When ordered Ga0.2Al0.8As [No. 119] (uniaxially strained by -1% along [110]) is calculated with HSE06 hybrid DFT, the calculated minimum direct energy gap is 2.146 eV, the orientationally averaged effective hole mass (harmonic average) is 0.292 mₑ, the elastic strain energy is 0.648 meV atom⁻¹ and the uniaxial normal stress (compression negative) is -0.797 GPa.